DFT results

crystal, symmetry, case, theory, remark, result, experiment
half-Heusler TaFeSb, -, -0.5% equibiaxial strain in (001), DFT-PBEsol, -, density 11.75 g cm⁻³; mean nearest-neighbour (NN) spacing 2.544 angstrom; shortest center-to-vertex distance in the Ta coordination polyhedron 2.544 angstrom; d_max from Ta to its first coordination shell 2.544 angstrom; strain perpendicular to the (001) plane 0.317 %, -
ScZnInO4, R3m, -, DFT (LDA), -, density 5.595 g cm⁻³; mean nearest-neighbour (NN) spacing 2.021 angstrom; unit-cell parameter a 3.410 angstrom; lattice constant c 25.57 angstrom; mean distance between the indium site and the 5 closest atoms 2.053 angstrom, -
Li₂PbPAs, No. 99, -, DFT-PBEsol, -, density 5.186 g cm⁻³; mean nearest-neighbour (NN) spacing 2.596 angstrom; unit-cell parameter a 3.839 angstrom; lattice constant c 7.103 angstrom; mean distance between the lithium site and the 8 closest atoms 2.641 angstrom, -
antiperovskite La₃AlC, -, -, DFT-PBEsol, -, density 5.598 g cm⁻³; mean nearest-neighbour (NN) spacing 2.779 angstrom; unit-cell parameter a 5.132 angstrom; mean distance between the carbon site and the 6 closest atoms 2.566 angstrom, -
SiC, P-6m2, started as WC type, rev-vdW-DF2, -, density 3.645 g cm⁻³; mean nearest-neighbour (NN) spacing 2.095 angstrom; unit-cell parameter a 2.860 angstrom; lattice constant c 2.579 angstrom; closest interatomic contact involving silicon 2.095 angstrom, "SiC (moissanite, P63mc): density 3.22 g/cm³ (single crystal)"
VIr3, Pm-3m, -, DFT-PBEsol, -, density 19.05 g cm⁻³; mean nearest-neighbour (NN) spacing 2.684 angstrom; unit-cell parameter a 3.796 angstrom; mean distance between the vanadium site and the 12 closest atoms 2.684 angstrom, a = 3.812 Å (L1_2)
ordered Hf₀.₅Zr₀.₅GeO₄, No. 115, -, DFT-PBE, -, density 6.870 g cm⁻³; mean nearest-neighbour (NN) spacing 1.958 angstrom; unit-cell parameter a 3.460 angstrom; lattice constant c 10.96 angstrom; mean distance between the germanium site and the 4 closest atoms 1.931 angstrom, -
fcc Ni, -, -, DFT-PBE, doubtful, density 9.008 g cm⁻³; mean nearest-neighbour (NN) spacing 2.482 angstrom; unit-cell parameter a 3.511 angstrom; mean distance between the nickel site and the 12 closest atoms 2.483 angstrom, "density 8.902 g/cm³ (99.95% pure), a = 3.517 Å (fcc)"
BaSrZrSnO₆, No. 47, -, DFT (LDA), -, density 6.411 g cm⁻³; mean nearest-neighbour (NN) spacing 2.210 angstrom; unit-cell parameter a 4.114 angstrom; unit cell dimension b 5.774 angstrom; lattice constant c 5.789 angstrom; mean distance between the tin site and the 6 closest atoms 2.041 angstrom, -
Hf4Si3Ge, P2/m, -, DFT-PBEsol, -, density 10.45 g cm⁻³; mean nearest-neighbour (NN) spacing 2.703 angstrom; unit-cell parameter a 4.713 angstrom; unit cell dimension b 3.872 angstrom; lattice constant c 7.602 angstrom; cell angle beta (conventional cell) 93.98 °, -
WSe₃, No. 221, -, DFT-PBEsol, -, density 5.979 g cm⁻³; mean nearest-neighbour (NN) spacing 2.444 angstrom; unit-cell parameter a 4.889 angstrom; mean distance between the selenium site and the 2 closest atoms 2.444 angstrom, -
Ta2WGeSi4, Pmm2, -, DFT (r2SCAN), -, density 9.781 g cm⁻³; mean nearest-neighbour (NN) spacing 2.613 angstrom; unit-cell parameter a 3.194 angstrom; unit cell dimension b 8.277 angstrom; lattice constant c 4.692 angstrom; mean distance between the germanium site and the 12 closest atoms 2.865 angstrom, -
Bi₅As₃, No. 160, -, DFT-PBE, -, density 8.302 g cm⁻³; mean nearest-neighbour (NN) spacing 2.874 angstrom; unit-cell parameter a 8.636 angstrom; lattice constant c 11.79 angstrom; average Bi-site bond length (first coordination sphere) 3.162 angstrom, -
Ca₂TiRuO₆, No. 87, -, DFT (r2SCAN), -, density 4.766 g cm⁻³; mean nearest-neighbour (NN) spacing 2.043 angstrom; unit-cell parameter a 5.380 angstrom; lattice constant c 7.827 angstrom; mean distance between the calcium site and the 12 closest atoms 2.728 angstrom, -
Cs2SnPCl, P-6m2, -, DFT (r2SCAN), -, density 3.560 g cm⁻³; mean nearest-neighbour (NN) spacing 3.139 angstrom; unit-cell parameter a 4.656 angstrom; lattice constant c 11.20 angstrom; mean distance between the tin site and the 3 closest atoms 2.688 angstrom, -
Hf₂Nb₃N₅, No. 166, -, DFT-PBE, -, density 10.47 g cm⁻³; mean nearest-neighbour (NN) spacing 2.229 angstrom; unit-cell parameter a 3.166 angstrom; lattice constant c 38.68 angstrom; mean distance between the hafnium site and the 6 closest atoms 2.231 angstrom, -